Computed values

According to r2SCAN+rVV10, Ce3PrRb4S8 (R-3m) has a net moment without the 4f moments of Pr of 1 μB per formula unit and a magnetisation without the 4f moments of Pr of 0.025 T.